Simulation summary

- α-cristobalite SiO2(101) with a single-silanol surface concentration of 4.9 × 10¹⁴ cm⁻², reaction O-Ta(NtBu)(NMe2)2* + NH3 → O-Ta(NtBu)(NH2)(NMe2)* + HNMe2 (co-reactant's ligand exchange; following O-H* + Ta(NtBu)(NMe2)3 → O-Ta(NtBu)(NMe2)2* + HNMe2; the grafted Ta is bonded to one O of the surface), 1.63 nm² supercell: transition-state theory on RPBE//r2SCAN+rVV10 (remark: r2SCAN+rVV10 missed its lab check on barriers; a lower path may exist) log10 of the barrier-crossing rate in s⁻¹ per vacant site from the gas phase at 100 °C and 1 Torr -10.6, log10 of the barrier-crossing rate in s⁻¹ per vacant site from the gas phase at 200 °C and 1 Torr -8.0, log10 of the barrier-crossing rate in s⁻¹ per vacant site from the gas phase at 300 °C and 1 Torr -6.3, log10 of the barrier-crossing rate in s⁻¹ per vacant site from the gas phase at 400 °C and 1 Torr -5.0
- clean (0001) facet of β-Si3N4, etch step CF4(g) → CF2 (on 1 N) + 2 F (each on 1 Si), with the surface's Si-N formed (CF4 breaking its C-F bond), 1.50 nm² surface cell: transition-state theory on RPBE//r2SCAN+rVV10 (remark: not checked against measurements; the surface is metastable, as it has a lower form) log10 r (r in s⁻¹ per free site) from the gas phase at 1 Torr, 25 °C -10.1, log10 r (r in s⁻¹ per free site) from the gas phase at 1 Torr, 250 °C -4.6, log10 r (r in s⁻¹ per free site) from the gas phase at 1 Torr, 600 °C -1.4
- amorphous AlF3, ligand transfer F* + B(CH3)3 → CH3* + BF(CH3)2, which hands CH3 to a top Al atom (originally bonded to 5 F), 1.39 nm² cell: transition-state theory on ωB97M-V//r2SCAN+rVV10 (remark: r2SCAN+rVV10 missed its lab check on barriers; a higher saddle may lie on the way; one site of one small amorphous model) log10 r (r in s⁻¹ per free site) from the gas phase at 1 Torr, 150 °C -5.5, log10 r (r in s⁻¹ per free site) from the gas phase at 1 Torr, 250 °C -4.4, log10 r (r in s⁻¹ per free site) from the gas phase at 1 Torr, 350 °C -3.7, log10 of the first-order rate constant in s⁻¹ for reaction of the adsorbed reactant at 150 °C 0.2, log10 of the first-order rate constant in s⁻¹ for reaction of the adsorbed reactant at 250 °C 2.4, log10 of the first-order rate constant in s⁻¹ for reaction of the adsorbed reactant at 350 °C 4.0
- (2×1)-reconstructed Si(100) surface with one NH2/H pair on every dimer and all NH2 on the same side of the row, etch step (*Si)2(*SiH)Si(NH2) + HCl(g) → (*Si)2SiCl(NH2) + *SiH2 (HCl breaking the Si-Si dimer bond), 1.18 nm² surface cell: transition-state theory on r2SCAN+rVV10 (remark: this method missed its lab check on barriers; a higher saddle may lie on the way) log₁₀ of the barrier-crossing rate (s⁻¹ per free site) from the gas phase at 250 °C and 1 Torr -2.0, log₁₀ of the barrier-crossing rate (s⁻¹ per free site) from the gas phase at 600 °C and 1 Torr 0.1
- bare Ge(100)-p(2×2), buckled-dimer reconstruction, reaction SiCl4 → SiCl3* + Cl* (dissociative adsorption), 1.28 nm² surface cell: transition-state theory on HSE06-D3(BJ)//r2SCAN+rVV10 (remark: r2SCAN+rVV10 missed its lab check on barriers) log10 r (r in s⁻¹ per free site), from the gas phase at 1 Torr and 100 °C 3.3, log10 r (r in s⁻¹ per free site), from the gas phase at 1 Torr and 200 °C 2.9, log10 r (r in s⁻¹ per free site), from the gas phase at 1 Torr and 300 °C 2.7, log10 r (r in s⁻¹ per free site), from the gas phase at 1 Torr and 400 °C 2.5, log₁₀ of the first-order rate constant for reaction from the adsorbed state, in s⁻¹, at 100 °C 6.4, log₁₀ of the first-order rate constant for reaction from the adsorbed state, in s⁻¹, at 200 °C 7.6
- CaF2 (111), ligand transfer F* + SiCl2(CH3)2 → Cl* + SiFCl(CH3)2, which hands Cl to a top Ca atom (originally bonded to 7 F), 1.52 nm² surface cell: transition-state theory on HSE06-D3(BJ)//r2SCAN+rVV10 (remark: r2SCAN+rVV10 missed its lab check on barriers; a lower path may exist) log10 r (r in s⁻¹ per free site) from the gas phase at 1 Torr, 150 °C 0.6, log10 r (r in s⁻¹ per free site) from the gas phase at 1 Torr, 250 °C 0.5, log10 r (r in s⁻¹ per free site) from the gas phase at 1 Torr, 350 °C 0.4, log10 of the first-order rate constant in s⁻¹ for reaction of the adsorbed reactant at 150 °C 6.1, log10 of the first-order rate constant in s⁻¹ for reaction of the adsorbed reactant at 250 °C 7.1, log10 of the first-order rate constant in s⁻¹ for reaction of the adsorbed reactant at 350 °C 7.9
- WO3(001) (monoclinic phase, bare surface), ligand transfer O* + SO2Cl2 → O-SO2Cl* + Cl*, which hands Cl to a top W atom (originally bonded to 5 O), 1.08 nm² surface cell: transition-state theory on r2SCAN+rVV10 (remark: not checked against measurements) log10 r (r in s⁻¹ per free site) from the gas phase at 1 Torr, 150 °C -12.9, log10 r (r in s⁻¹ per free site) from the gas phase at 1 Torr, 250 °C -10.3, log10 r (r in s⁻¹ per free site) from the gas phase at 1 Torr, 350 °C -8.6, log10 of the first-order rate constant in s⁻¹ for reaction of the adsorbed reactant at 150 °C -9.8, log10 of the first-order rate constant in s⁻¹ for reaction of the adsorbed reactant at 250 °C -5.5, log10 of the first-order rate constant in s⁻¹ for reaction of the adsorbed reactant at 350 °C -2.7
- bare InAs(110), etch step CF3I(g) → CF3 (on 1 In) + I (on 1 As) (CF3I breaking its C-I bond), 1.57 nm² cell: transition-state theory on HSE06-D3(BJ)//r2SCAN+rVV10 (remark: not checked against measurements) log10 r (r in s⁻¹ per free site) from the gas phase at 1 Torr, 250 °C -2.1, log10 r (r in s⁻¹ per free site) from the gas phase at 1 Torr, 600 °C -0.4, log10 of the first-order rate constant in s⁻¹ for reaction of the adsorbed reactant at 25 °C -4.9, log10 of the first-order rate constant in s⁻¹ for reaction of the adsorbed reactant at 250 °C 2.6, log10 of the first-order rate constant in s⁻¹ for reaction of the adsorbed reactant at 600 °C 6.6
- InF3 (01-12), ligand transfer F* + SiHCl(CH3)2 → H* + SiFCl(CH3)2, which hands H to a top In atom (originally bonded to 6 F), 1.17 nm² surface cell: transition-state theory on ωB97M-V//r2SCAN+rVV10 (remark: r2SCAN+rVV10 missed its lab check on barriers; other bonds change too; the products lie above the transition state) log10 r (r in s⁻¹ per free site) from the gas phase at 1 Torr, 150 °C 1.8, log10 r (r in s⁻¹ per free site) from the gas phase at 1 Torr, 250 °C 1.6, log10 r (r in s⁻¹ per free site) from the gas phase at 1 Torr, 350 °C 1.4
- LaF3 (0001), ligand transfer F* + SiF2Cl2 → Cl* + SiF3Cl, which hands Cl to a top La atom (originally bonded to 9 F), 1.33 nm² surface cell: transition-state theory on HSE06-D3(BJ)//r2SCAN+rVV10 (remark: r2SCAN+rVV10 missed its lab check on barriers; a higher saddle may lie on the way; other bonds change too; the saddle covers only a later part of the step) log10 r (r in s⁻¹ per free site) from the gas phase at 1 Torr, 350 °C 4.0, log10 of the first-order rate constant in s⁻¹ for reaction of the adsorbed reactant at 150 °C 8.0, log10 of the first-order rate constant in s⁻¹ for reaction of the adsorbed reactant at 250 °C 8.9, log10 of the first-order rate constant in s⁻¹ for reaction of the adsorbed reactant at 350 °C 9.5
- amorphous Si2N2O with NH2, OH and NH surface densities of 1.7, 3.4 and 3.4 nm⁻², respectively, etch step (*N)(*O)2Si(OH) + H2O(g) → (*N)(*O)Si(OH)2 + *OH (H2O breaking the Si-O back bond, with a neighbouring group of the surface as the proton's relay), reaction site: Si, initial bonds to O: 1.62, 1.63 and 1.63 Å, to N: 1.71 Å, bond broken: 1.63 Å, cell area: 1.18 nm²: transition-state theory on RPBE//r2SCAN+rVV10 (remark: r2SCAN+rVV10 missed its lab check on barriers; a lower path may exist; its edge-sharing tetrahedra may be unusually reactive; one patch of a glass that a learned potential made; one site of one small amorphous model; the surface is metastable, as it has a lower form) log₁₀ of the barrier-crossing rate (s⁻¹ per free site) from the gas phase at 250 °C and 1 Torr -19.9, log₁₀ of the barrier-crossing rate (s⁻¹ per free site) from the gas phase at 600 °C and 1 Torr -11.2, base-10 logarithm of the first-order rate constant in s⁻¹ for reaction of the adsorbed reactant at 25 °C -33.2, base-10 logarithm of the first-order rate constant in s⁻¹ for reaction of the adsorbed reactant at 250 °C -13.4, base-10 logarithm of the first-order rate constant in s⁻¹ for reaction of the adsorbed reactant at 600 °C -2.9
- otherwise H-covered Ge(001)-2×1, reaction SiHCl3(g) → SiHCl2* + Cl* (dissociative adsorption; SiHCl2 goes to the Ge atom and Cl to the Sn atom) at neighbouring atoms of two dimers in one row (bare Ge and bare Sn), 2.56 nm² cell: transition-state theory on RPBE//r2SCAN+rVV10 (remark: r2SCAN+rVV10 missed its lab check on barriers) log10 r (r in s⁻¹ per free site), from the gas phase at 1 Torr and 300 °C -6.8, log10 r (r in s⁻¹ per free site), from the gas phase at 1 Torr and 400 °C -5.6, log10 r (r in s⁻¹ per free site), from the gas phase at 1 Torr and 500 °C -4.7
- bare wurtzite ZnO(10-10), ligand transfer O* + SOF2 → O-SOF* + F*, which hands F to a top Zn atom (originally bonded to 3 O), 1.34 nm² cell: transition-state theory on RPBE//r2SCAN+rVV10 (remark: not checked against measurements) log10 r (r in s⁻¹ per free site) from the gas phase at 1 Torr, 150 °C -5.3, log10 r (r in s⁻¹ per free site) from the gas phase at 1 Torr, 250 °C -4.3, log10 r (r in s⁻¹ per free site) from the gas phase at 1 Torr, 350 °C -3.5, log10 of the first-order rate constant in s⁻¹ for reaction of the adsorbed reactant at 150 °C 5.6
- Au(111) clean surface, reaction H2O → OH* + H* (dissociative adsorption), 1.16 nm² surface cell: transition-state theory on rev-vdW-DF2//r2SCAN+rVV10 (remark: r2SCAN+rVV10 missed its lab check on barriers) log10 r (r in s⁻¹ per free site), from the gas phase at 1 Torr and 100 °C -17.5, log10 r (r in s⁻¹ per free site), from the gas phase at 1 Torr and 200 °C -13.3, log10 r (r in s⁻¹ per free site), from the gas phase at 1 Torr and 300 °C -10.5, log10 r (r in s⁻¹ per free site), from the gas phase at 1 Torr and 400 °C -8.6, log₁₀ of the first-order rate constant for reaction from the adsorbed state, in s⁻¹, at 100 °C -11.0, log₁₀ of the first-order rate constant for reaction from the adsorbed state, in s⁻¹, at 200 °C -6.4
- glassy AlOF, ligand transfer F* + GeCl4 → Cl* + GeFCl3, which hands Cl to a top Al atom (originally bonded to 4 F and 2 O), 1.39 nm² surface cell: transition-state theory on ωB97M-V//r2SCAN+rVV10 (remark: r2SCAN+rVV10 missed its lab check on barriers; one site of one small amorphous model; the starting site has a lower form) log10 r (r in s⁻¹ per free site) from the gas phase at 1 Torr, 150 °C -4.4, log10 r (r in s⁻¹ per free site) from the gas phase at 1 Torr, 250 °C -3.4, log10 r (r in s⁻¹ per free site) from the gas phase at 1 Torr, 350 °C -2.8, log10 of the first-order rate constant in s⁻¹ for reaction of the adsorbed reactant at 150 °C 0.8, log10 of the first-order rate constant in s⁻¹ for reaction of the adsorbed reactant at 250 °C 2.9, log10 of the first-order rate constant in s⁻¹ for reaction of the adsorbed reactant at 350 °C 4.3
- clean GaAs(001) with α-type c(4×4) reconstruction, reaction CCl4(g) → CCl3* + Cl* (dissociative adsorption; CCl3 goes to the As atom and Cl to the Ga atom) at the two atoms of one dimer (bare Ga and bare As), middle dimer in its block, cell area 1.28 nm²: transition-state theory on RPBE//r2SCAN+rVV10 (remark: r2SCAN+rVV10 missed its lab check on barriers) log10 r (r in s⁻¹ per free site), from the gas phase at 1 Torr and 400 °C -1.4, log10 r (r in s⁻¹ per free site), from the gas phase at 1 Torr and 550 °C -0.6, log10 r (r in s⁻¹ per free site), from the gas phase at 1 Torr and 700 °C -0.1